Calculated properties

| crystal | system | theory | remark | activation barrier from the adsorbed reactant [eV] | energy of the transition state relative to the gas-phase reactant [eV] |
|---|---|---|---|---|---|
| reaction Ir(Me-amd)(CO)2* → Ir(CO)2* + Me-amd* on Ir(111) precovered with 23.0 B per nm² | 1.61 nm² cell, Me-amd: N,N'-dimethylacetamidinate | rev-vdW-DF2 | this method missed its lab check on clean surfaces' barriers; the layer has a lower arrangement that the search missed; the barrier may be far too high, as the path may not begin at the reactant's lowest pose; the search may have missed a lower arrangement of the layer; DFT didn't follow the whole path | 1.15 | -2.00 |